Within r²SCAN+SOC, the (110) surface of RuPt5 (P4/mmm) (7.7 Å film) is found to have an electronic density of states near the Fermi level (within about 0.2 eV) of 1.336 states/eV per atom. Ag2CaLi2P2 (#166) was studied in r²SCAN, where its electronic density of states near the Fermi level (within about 0.2 eV) equals 0.068 states/eV per atom. Within LDA, the (110) surface of PdCrO4 (I41md) (8.9 Å film) is found to have an electronic density of states near the Fermi level (within about 0.2 eV) of 0.399 states/eV per atom, a spin polarization near EF of 14.77 % and a highest spin moment of any atom of 1.659 Bohr magnetons. The (010) surface of Ag5SnSe6 (C2/m) (11.6 Å film) was studied in GGA-PBEsol, where its electronic density of states near the Fermi level (within about 0.2 eV) equals 0.471 states/eV per atom. Within r²SCAN, the (001) surface of Ti2VSi6 (C222) (19.4 Å film) is found to have an electronic density of states near the Fermi level (within about 0.2 eV) of 0.428 states/eV per atom. Within HSE06, Al2Sc3Zn4 (#12) is found to have an electronic density of states near the Fermi level (within about 0.2 eV) of 0.509 states/eV per atom. Within GGA-PBEsol, the (010) face of Co2Fe5Mn (#35) (film 9.9 angstroms in thickness) (remark: doubtful) is found to have an electronic density of states near the Fermi level (within about 0.2 eV) of 1.101 states/eV per atom, a spin polarization near EF of -24.34 % and a highest spin moment of any atom of 2.728 Bohr magnetons. The (110) face of HfNbPdTi (#99) (film 6.9 angstroms in thickness) was studied in HSE06, where its electronic density of states near the Fermi level (within about 0.2 eV) equals 0.842 states/eV per atom. Within BEEF-vdW, the (100) surface of W2Mo8Cr (C2/m) (7.6 Å film) is found to have an electronic density of states near the Fermi level (within about 0.2 eV) of 1.000 states/eV per atom. Within r²SCAN+rVV10, the (110) face of CuNi5 (#123) (film 3.5 angstroms in thickness) is found to have an electronic density of states near the Fermi level (within about 0.2 eV) of 1.189 states/eV per atom and a highest spin moment of any atom of 0.855 Bohr magnetons. Within LDA, a (0001)-cut slab of CoNi2 (approx. thickness: 12 Å, orientation: {111} (parent cubic basis), substitution: Cu for outermost Ni) is found to have an electronic density of states near the Fermi level (within about 0.2 eV) of 1.039 states/eV per atom, a spin polarization near EF of -66.41 % and a highest spin moment of any atom of 1.627 Bohr magnetons. Within LDA, the (110) face of FeB-type SiZr (film 6.6 angstroms in thickness) is found to have an electronic density of states near the Fermi level (within about 0.2 eV) of 0.485 states/eV per atom. Nb6PdV (#139) was studied in HSE06, where its electronic density of states near the Fermi level (within about 0.2 eV) equals 0.690 states/eV per atom. The (11-20) face of C2GaSTi4 (#187) (film 6.2 angstroms in thickness) was studied in r²SCAN, where its electronic density of states near the Fermi level (within about 0.2 eV) equals 0.520 states/eV per atom. Within GGA-PBEsol, the (100) face of AgAuCa6 (#139) (film 7.8 angstroms in thickness) (remark: doubtful) is found to have an electronic density of states near the Fermi level (within about 0.2 eV) of 1.027 states/eV per atom. Within HSE12s, the (10-10) face of As2IrSc6 (#189) (film 6.3 angstroms in thickness) is found to have an electronic density of states near the Fermi level (within about 0.2 eV) of 0.713 states/eV per atom. Within GGA-PBEsol, the (100) face of BiMg8 (#139) (film 19.4 angstroms in thickness) (remark: doubtful) is found to have an electronic density of states near the Fermi level (within about 0.2 eV) of 0.397 states/eV per atom. The (101) face of BGaTa4 (#124) (film 9.6 angstroms in thickness) was studied in r²SCAN, where its electronic density of states near the Fermi level (within about 0.2 eV) equals 0.652 states/eV per atom. The (11-20) face of BiN2STi4 (#187) (film 4.8 angstroms in thickness) was studied in HSE06, where its electronic density of states near the Fermi level (within about 0.2 eV) equals 0.391 states/eV per atom. The (10-11) face of CaMg6Zn6 (#191) (film 12.6 angstroms in thickness) was studied in r²SCAN (remark: doubtful), where its electronic density of states near the Fermi level (within about 0.2 eV) equals 0.326 states/eV per atom. The (110) face of rock-salt PuTe (film 8.7 angstroms in thickness) was studied in r²SCAN, where its electronic density of states near the Fermi level (within about 0.2 eV) equals 1.272 states/eV per atom, its spin polarization near EF equals 84.39 % and its highest spin moment of any atom equals 5.691 Bohr magnetons. The (001) face of In3S2Se2 (#12) (film 19.9 angstroms in thickness) was studied in GGA-PBEsol, where its electronic density of states near the Fermi level (within about 0.2 eV) equals 0.207 states/eV per atom. The (010) surface of NaO3 (Imm2) (13.5 Å film) was studied in GGA-PBEsol, where its electronic density of states near the Fermi level (within about 0.2 eV) equals 0.366 states/eV per atom. Within AM05, BaCa6 (#148) is found to have an electronic density of states near the Fermi level (within about 0.2 eV) of 1.329 states/eV per atom. The (110) surface of Fe4Pd4Ni (I4/mmm) (11.4 Å film) was studied in GGA-PBEsol, where its electronic density of states near the Fermi level (within about 0.2 eV) equals 0.951 states/eV per atom, its spin polarization near EF equals -69.87 % and its highest spin moment of any atom equals 3.139 Bohr magnetons. Within vdW-DF3-opt1, the (10-10) face of Nb (#194) (film 4.7 angstroms in thickness) is found to have an electronic density of states near the Fermi level (within about 0.2 eV) of 1.771 states/eV per atom. The (10-10) face of As2In3P (#164) (film 13.7 angstroms in thickness) was studied in optB86b-vdW, where its electronic density of states near the Fermi level (within about 0.2 eV) equals 0.510 states/eV per atom. Within HSE06, Sc4ZrAg5 (P4/mmm) is found to have an electronic density of states near the Fermi level (within about 0.2 eV) of 0.679 states/eV per atom. The (100) face of Co3Ga2Ge2 (#71) (film 9.7 angstroms in thickness) was studied in r²SCAN, where its electronic density of states near the Fermi level (within about 0.2 eV) equals 0.695 states/eV per atom. Within HSE06, Mg2RuGa (P63/mmc) is found to have an electronic density of states near the Fermi level (within about 0.2 eV) of 0.424 states/eV per atom. Within optB88-vdW, BNbV (#139) is found to have an electronic density of states near the Fermi level (within about 0.2 eV) of 0.472 states/eV per atom. The (110) face of Ir2VZn (#123) (film 9.9 angstroms in thickness) was studied in r²SCAN+SOC, where its electronic density of states near the Fermi level (within about 0.2 eV) equals 0.645 states/eV per atom.